Q: What does LC-ωPBE-D3(BJ)/SMD//B3LYP-D4 give for aqueous-phase scission of the germanium–silicon bond in GeH(SiH3)F-SiH3 (a molecular model for SiGe) by HF (3 added explicit waters, c(etchant) = 1 mol/L, along the associative path) (remark: this method missed its lab check; in ωB97M-V/SMD it lies below a neighboring minimum, so is no barrier from that side)?
A: The ΔG‡(TS1) relative to separated reactants (Ge–F formation + 2 H transfers, 25 °C) is 35.8 kJ mol⁻¹.

Task: estimate the r2SCAN-D4/SMD//B3LYP-D4 result for aqueous-phase scission of the gallium–oxygen bond in Ga(OH)2(H2O)-OGa(OH)2(H2O) (a molecular model for Ga2O3) by HBr (reactants plus 3 explicit H2O, preformed etchant complex conc. 1 M, incoming group attaches to the metal first) (remark: this method missed its lab check; in ωB97M-V/SMD it lies below a neighboring minimum, so is no barrier from that side; includes the metal's uptake of water; the metal may hold too few waters; forms with a further bridge, which can be much lower, were left out).
Answer: free energy of the Ga–Br bond-forming transition state TS1 relative to the isolated reactants at 25 °C -20.9 kJ mol⁻¹

Q: What does ωB97M-V/C-PCM//B3LYP-D4 give for the F⁻-assisted reaction GeH2(SiH3)-SiH3 + H2O (aq, Ge-Si cleavage, SiGe cluster model) (direct mechanism with no adduct intermediate, 3 additional explicit waters, etchant concentration 1 mol/L) (remark: this method missed its lab check; no saddle was found, so a constrained structure stands in for it)?
A: The relative free energy of the first TS at 25 °C (Ge–O formation, Ge–Si rupture and H transfer, separated reactants taken as zero) is 167.4 kJ mol⁻¹.

Task: estimate the DLPNO-CCSD(T)/CBS//B3LYP-D4 plus ωB97M-V/SMD solvation result for the wet-etch step in which aqueous HF cleaves the Si-H bond on silicon (modeled as the cluster Si(SiH3)2(OH)-H) (3 added explicit waters, c(etchant) = 1 mol/L, along the associative path) (remark: this method missed its lab check; in ωB97M-V/SMD it lies below a neighboring minimum, so is no barrier from that side).
Answer: ΔG‡(TS1) relative to separated reactants (Si–F formation + 2 H transfers, 25 °C) 75.2 kJ mol⁻¹

Task: estimate the PBE0-D3(BJ)/SMD//B3LYP-D4 result for the reaction of the OH⁻ anion with GeH(SiH3)F–SiH3 (model compound for SiGe) that cleaves the Ge–Si linkage in water (3 added explicit waters, c(etchant) = 1 mol/L, along the associative path) (remark: this method missed its lab check; in ωB97M-V/SMD it lies below a neighboring minimum, so is no barrier from that side).
Answer: ΔG‡(TS1) relative to separated reactants (Ge–O formation + 2 H transfers, 25 °C) 33.6 kJ mol⁻¹

Task: estimate the LC-ωPBE-D3(BJ)/SMD//B3LYP-D4 result for the aqueous cleavage of the Si-O bond of Si(OSiH3)2(OH)-OSiH3 (a cluster model of SiO2) by water (helped by NH4⁺) (3 further explicit waters, etchant at 1 mol/L, associative path) (remark: this method missed its lab check; in ωB97M-V/SMD it lies below a neighboring minimum, so is no barrier from that side).
Answer: ΔG‡(TS1) relative to separated reactants (Si–O formation + 2 H transfers, 25 °C) 81.0 kJ mol⁻¹, Gibbs energy ΔG of transition state 2 (transfer of hydrogen) relative to the infinitely separated reactants at 25 °C 78.6 kJ mol⁻¹ and Gibbs energy ΔG of the Si–O bond-breaking transition state TS3 at 25 °C referenced to infinitely separated reactants 81.1 kJ mol⁻¹

Q: What does r2SCAN-D4/SMD//B3LYP-D4 give for the reaction of the F⁻ anion with GeF3–SnH3 (model compound for GeSn) that cleaves the Ge–Sn linkage in water (3 added explicit waters, c(etchant) = 1 mol/L, along the associative path) (remark: this method missed its lab check; no saddle was found, so a constrained structure stands in for it; in ωB97M-V/SMD it lies below a neighboring minimum, so is no barrier from that side)?
A: The free energy of the Ge–F bond-forming transition state TS1 relative to the isolated reactants at 25 °C is 28.9 kJ mol⁻¹.

Q: What does LC-ωPBE-D3(BJ)/SMD//B3LYP-D4 give for the aqueous cleavage of the Si-Si bond of SiF2-Si on an edge of a ten-atom cage cut from silicon and capped with H, as on a (100) face (a cluster model of silicon) by HF (3 further explicit waters, etchant at 1 mol/L, associative path) (remark: this method missed its lab check; in ωB97M-V/SMD it lies below a neighboring minimum, so is no barrier from that side)?
A: The ΔG at 25 °C from the separated reactants to the first transition state (Si–F bond formation with hydrogen transfer) is 32.0 kJ mol⁻¹.

Q: What does ωB97M-V/SMD//B3LYP-D4 give for the aqueous-phase Si-Si bond-breaking reaction of HF with SiH(GeH3)(SiH3)-SiH3 (a model compound for SiGe) (3 added explicit waters, c(etchant) = 1 mol/L, along the associative path) (remark: this method missed its lab check; in ωB97M-V/SMD it lies below a neighboring minimum, so is no barrier from that side)?
A: The ΔG‡(TS1) relative to separated reactants (Si–F formation + 2 H transfers, 25 °C) is 79.9 kJ mol⁻¹.

Task: estimate the r2SCAN-D4/SMD//B3LYP-D4 result for aqueous-phase scission of the silicon–oxygen bond in Si(OSiH3)2F-OSiH3 (a molecular model for SiO2) by HCl (with 3 extra water molecules treated explicitly, 1 mol L⁻¹ preassembled etchant, via an associative pathway) (remark: this method missed its lab check; in ωB97M-V/SMD it lies below a neighboring minimum, so is no barrier from that side).
Answer: free energy of the Si–Cl bond-forming transition state TS1 relative to the isolated reactants at 25 °C 77.8 kJ mol⁻¹

Task: estimate the ωB97M-V/C-PCM//B3LYP-D4 result for aqueous-phase scission of the silicon–germanium bond in Si(GeH3)2(OH)-GeH3 (a molecular model for SiGe) by HF (3 added explicit waters, c(etchant) = 1 mol/L, along the associative path) (remark: this method missed its lab check; in ωB97M-V/SMD it lies below a neighboring minimum, so is no barrier from that side).
Answer: ΔG‡(TS1) relative to separated reactants (Si–F formation + 2 H transfers, 25 °C) 66.6 kJ mol⁻¹ and Gibbs free energy change at 25 °C from the separated reactants to the third transition state (2 H transfers) 66.2 kJ mol⁻¹

Q: What does DLPNO-CCSD(T)/CBS//B3LYP-D4 plus ωB97M-V/SMD solvation give for the splitting of the silicon model compound Si(SiH3)2F-SiH3 at the Si-Si bond by the F⁻ anion in water (3 added explicit waters, c(etchant) = 1 mol/L, along the associative path) (remark: this method missed its lab check; no saddle was found, so a constrained structure stands in for it)?
A: The free energy of the Si–F bond-forming transition state TS1 relative to the isolated reactants at 25 °C is 37.8 kJ mol⁻¹ and the Gibbs energy change from the separated reactants to transition state 2 (Si–Si bond scission) at 25 °C is 76.8 kJ mol⁻¹.

Q: What does ωB97M-V/C-PCM//B3LYP-D4 give for the aqueous cleavage of the Si-H bond of Si(SiH3)(PH2)(OH)-H (a cluster model of silicon with phosphorus) by HF (3 further explicit waters, etchant at 1 mol/L, associative path) (remark: this method missed its lab check; in ωB97M-V/SMD it lies below a neighboring minimum, so is no barrier from that side)?
A: The ΔG‡(TS1) relative to separated reactants (Si–F formation + 2 H transfers, 25 °C) is 65.6 kJ mol⁻¹.

Task: estimate the r2SCAN-D4/SMD//B3LYP-D4 result for H2O2-mediated Si–Si oxidation in water at the SiH2-Si edge unit of a Si(100) cluster model (ten-atom Si cage, dangling bonds saturated with hydrogen) (stepwise oxidative pathway, 1 M etchant, 3 added explicit waters) (remark: this method missed its lab check; in ωB97M-V/SMD it lies below a neighboring minimum, so is no barrier from that side).
Answer: ΔG‡(TS1) relative to separated reactants (Si–O formation + 2 H transfers, 25 °C) 85.6 kJ mol⁻¹

Task: estimate the LC-ωPBE-D3(BJ)/SMD//B3LYP-D4 result for the aqueous cleavage of the Si-Si bond of Si(OSiH3)(SiH3)(OH)-SiH3 (a cluster model of silicon with oxygen) by water (3 further explicit waters, in pure water, associative path) (remark: this method missed its lab check; in ωB97M-V/SMD it lies below a neighboring minimum, so is no barrier from that side).
Answer: ΔG‡(TS1) relative to separated reactants (Si–O formation + 2 H transfers, 25 °C) 79.4 kJ mol⁻¹ and ΔG(separated reactants → H-transfer TS3) at 25 °C 82.5 kJ mol⁻¹

Task: estimate the ωB97M-V/C-PCM//B3LYP-D4 result for the aqueous cleavage of the Si-O bond of Si(OH)3-OAl(OH)3⁻ (a cluster model of a silicate of Al) by acid hydrolysis with H3O⁺ (3 added explicit waters, c(etchant) = 1 mol/L, along the associative path) (remark: this method missed its lab check; in ωB97M-V/SMD it lies below a neighboring minimum, so is no barrier from that side; includes the metal's uptake of water; the metal may hold too few waters; forms with a further bridge, which can be much lower, were left out).
Answer: ΔG at 25 °C from the separated reactants to the first transition state (Si–O bond formation with hydrogen transfer) 24.1 kJ mol⁻¹ and G(TS3, Si-O breaking + H transfer) − G(separated reactants) at 25 °C 34.2 kJ mol⁻¹

Task: estimate the LC-ωPBE-D3(BJ)/SMD//B3LYP-D4 result for the wet chemical oxidation of the Si-Sn bond in SiGeSn (cluster model Si(OH)3-SnH3) by aqueous H2O2 (stepwise oxidative pathway, 1 M etchant, 3 added explicit waters) (remark: this method missed its lab check; the vibrations don't confirm a saddle).
Answer: free energy of the Si–O bond-forming transition state TS1 relative to the isolated reactants at 25 °C 60.7 kJ mol⁻¹

Q: What does PBE0-D3(BJ)/SMD//B3LYP-D4 give for the reaction of the F⁻ anion with GeCl3–OGeH3 (model compound for GeO2) that cleaves the Ge–O linkage in water (3 added explicit waters, c(etchant) = 1 mol/L, along the associative path) (remark: this method missed its lab check; in ωB97M-V/SMD it lies below a neighboring minimum, so is no barrier from that side)?
A: The free energy of the Ge–F bond-forming transition state TS1 relative to the isolated reactants at 25 °C is 45.9 kJ mol⁻¹.

Q: What does PBE0-D3(BJ)/SMD//B3LYP-D4 give for the SiH2(OH)-Si(SiH3)2GeH3 + H2O2 reaction in water (Si-Si bond oxidation, SiGe cluster model) (stepwise oxidative pathway, 1 M etchant, 3 added explicit waters) (remark: this method missed its lab check; in ωB97M-V/SMD it lies below a neighboring minimum, so is no barrier from that side)?
A: The ΔG at 25 °C from the separated reactants to the first transition state (Si–O bond formation with hydrogen transfer) is 64.5 kJ mol⁻¹ and the Gibbs energy ΔG of transition state 2 (transfer of hydrogen) relative to the infinitely separated reactants at 25 °C is 69.4 kJ mol⁻¹.

Task: estimate the LC-ωPBE-D3(BJ)/SMD//B3LYP-D4 result for the wet-etch step in which aqueous OH⁻ breaks the Si-O bond of SiH3-OSiH3 (a cluster representing HSQ) (3 added explicit waters, c(etchant) = 1 mol/L, along the associative path) (remark: this method missed its lab check; in ωB97M-V/SMD it lies below a neighboring minimum, so is no barrier from that side).
Answer: ΔG at 25 °C from the separated reactants to the first transition state (Si–O bond formation with hydrogen transfer) 33.8 kJ mol⁻¹

Q: What does ωB97M-V/SMD//B3LYP-D4 give for the reaction of the OH⁻ anion with Si(GeH3)F2–GeH3 (model compound for SiGe) that cleaves the Si–Ge linkage in water (3 added explicit waters, c(etchant) = 1 mol/L, along the associative path) (remark: this method missed its lab check; in ωB97M-V/SMD it lies below a neighboring minimum, so is no barrier from that side)?
A: The ΔG‡(TS1) relative to separated reactants (Si–O formation + 2 H transfers, 25 °C) is 35.9 kJ mol⁻¹.

Q: What does ωB97M-V/SMD//B3LYP-D4 give for aqueous-phase scission of the indium–arsenic bond in In(OH)2(H2O)-AsH2 (a molecular model for InAs) by HF (1 M etchant, 3 more waters treated explicitly, bond from the metal to the incoming group forms first) (remark: this method missed its lab check; no saddle was found, so a constrained structure stands in for it; includes the metal's uptake of water; the metal may hold too few waters)?
A: The free energy of the In–F bond-forming transition state TS1 relative to the isolated reactants at 25 °C is 16.7 kJ mol⁻¹.

Q: What does PBE0-D3(BJ)/SMD//B3LYP-D4 give for aqueous-phase scission of the germanium–silicon bond in GeH(OH)2-SiH3 (a molecular model for SiGe) by HF (3 added explicit waters, c(etchant) = 1 mol/L, along the associative path) (remark: this method missed its lab check; in ωB97M-V/SMD it lies below a neighboring minimum, so is no barrier from that side)?
A: The ΔG‡(TS1) relative to separated reactants (Ge–F formation + 2 H transfers, 25 °C) is 45.3 kJ mol⁻¹ and the Gibbs free energy change at 25 °C from the separated reactants to the third transition state (2 H transfers) is 138.9 kJ mol⁻¹.

Task: estimate the ωB97M-V/SMD//B3LYP-D4 result for the aqueous Si-Si bond oxidation reaction Si(OH)3-SiH3 + H2O2 (cluster model of silicon) (stepwise oxidative pathway, 1 M etchant, 4 added explicit waters) (remark: this method missed its lab check; in ωB97M-V/SMD it lies below a neighboring minimum, so is no barrier from that side).
Answer: ΔG at 25 °C from the separated reactants to the first transition state (Si–O bond formation with hydrogen transfer) 68.4 kJ mol⁻¹

Q: What does r2SCAN-D4/SMD//B3LYP-D4 give for the oxidative reaction of CH3C(O)OOH with the Ge–Ge linkage of Ge(GeH3)F2–GeH3 (a molecular model of germanium) in aqueous medium (stepwise oxidative pathway, 1 M etchant, 3 added explicit waters) (remark: this method missed its lab check; in ωB97M-V/SMD it lies below a neighboring minimum, so is no barrier from that side)?
A: The ΔG at 25 °C from the separated reactants to the first transition state (Ge–O bond formation with hydrogen transfer) is 28.1 kJ mol⁻¹.

Q: What does ωB97M-V/C-PCM//B3LYP-D4 give for the aqueous cleavage of the Si-O bond of Si(OSiH3)3-OSiH3 (a cluster model of SiO2) by F⁻ (3 further explicit waters, etchant at 1 mol/L, associative path) (remark: this method missed its lab check; in ωB97M-V/SMD it lies below a neighboring minimum, so is no barrier from that side)?
A: The free energy of the Si–F bond-forming transition state TS1 relative to the isolated reactants at 25 °C is 45.4 kJ mol⁻¹.

Task: estimate the PBE0-D3(BJ)/SMD//B3LYP-D4 result for the aqueous cleavage of the Si-H bond of SiH-H on an edge of a ten-atom cage cut from silicon and capped with H, as on a (100) face (a cluster model of silicon) by HF (3 added explicit waters, c(etchant) = 1 mol/L, along the associative path) (remark: this method missed its lab check; in ωB97M-V/SMD it lies below a neighboring minimum, so is no barrier from that side).
Answer: ΔG‡(TS1) relative to separated reactants (Si–F formation + 2 H transfers, 25 °C) 71.6 kJ mol⁻¹

Q: What does ωB97M-V/C-PCM//B3LYP-D4 give for HO2⁻-induced Si–O scission in SiF3-OSiH3 (a cluster mimicking SiO2) in aqueous medium via a pathway that preserves the reagent's O–O bond (3 added explicit waters, c(etchant) = 1 mol/L, along the associative path) (remark: this method missed its lab check; no saddle was found, so a constrained structure stands in for it; in ωB97M-V/SMD it lies below a neighboring minimum, so is no barrier from that side)?
A: The free energy of the Si–O bond-forming transition state TS1 relative to the isolated reactants at 25 °C is 20.9 kJ mol⁻¹.

Task: estimate the r2SCAN-D4/SMD//B3LYP-D4 result for aq. ClO⁻ oxidation of Si(SiH3)F2-SiH3 (Si-Si bond, Si cluster model) (stepwise oxidative pathway, 1 M etchant, 3 added explicit waters) (remark: this method missed its lab check; no saddle was found, so a constrained structure stands in for it).
Answer: free energy of the Si–O bond-forming transition state TS1 relative to the isolated reactants at 25 °C 35.1 kJ mol⁻¹

Task: estimate the DLPNO-CCSD(T)/CBS//B3LYP-D4 plus ωB97M-V/SMD solvation result for the F⁻-assisted reaction SiF3-OSiH3 + H2O (aq, Si-O cleavage, SiO2 cluster model) (3 added explicit waters, c(etchant) = 1 mol/L, along the associative path) (remark: this method missed its lab check; no saddle was found, so a constrained structure stands in for it; in ωB97M-V/SMD it lies below a neighboring minimum, so is no barrier from that side).
Answer: free energy of the Si–F bond-forming transition state TS1 relative to the isolated reactants at 25 °C 19.4 kJ mol⁻¹

Task: estimate the r2SCAN-D4/SMD//B3LYP-D4 result for the aqueous oxidation of the Si-Si bond of SiH-Si across the dimer of a nine-atom cage cut from Si(100) and capped with H (a cluster model of silicon) by H2O2 (stepwise oxidative pathway, 1 M etchant, 3 added explicit waters) (remark: this method missed its lab check; in ωB97M-V/SMD it lies below a neighboring minimum, so is no barrier from that side).
Answer: ΔG‡(TS1) relative to separated reactants (Si–O formation + 2 H transfers, 25 °C) 89.7 kJ mol⁻¹

Task: estimate the PBE0-D3(BJ)/SMD//B3LYP-D4 result for the aqueous cleavage of the Si-H bond of Si(OSiH3)3-H (a cluster model of silicon's native oxide) by F⁻ (3 further explicit waters, etchant at 1 mol/L, associative path) (remark: this method missed its lab check; in ωB97M-V/SMD it lies below a neighboring minimum, so is no barrier from that side).
Answer: free energy of the Si–F bond-forming transition state TS1 relative to the isolated reactants at 25 °C 46.9 kJ mol⁻¹